DFT results

Formula & System & Functional & Remark & Result \\
\hline
amorphous In$_2$O$_3$ & In atom (bonded to 5 O; 2.83 Å from the defect) at interstitial H (charge +1; as a hydroxyl; nearest metals In at 2.4 Å, In at 2.7 Å, In at 2.7 Å, In at 2.8 Å and In at 2.8 Å) & r2SCAN & such values missed their lab check, which had only other elements; a learned potential made the glass & ¹¹⁵In NMR quadrupolar coupling parameter C_Q 160 MHz; EFG asymmetry parameter η 0.49 \\
non-crystalline In–Ga–Zn oxide with [In]:[Ga]:[Zn] = 3:2:1 & In atom (bonded to 5 O; 3.02 Å from the defect) at interstitial H (charge +1; as a hydroxyl; nearest metals Ga at 2.2 Å, Ga at 2.4 Å, Zn at 2.5 Å, In at 3.0 Å and In at 3.0 Å) & LAK on r2SCAN geometries & such values missed their lab check, which had only other elements; a learned potential made the glass & ¹¹⁵In NMR quadrupolar coupling parameter C_Q 237 MHz \\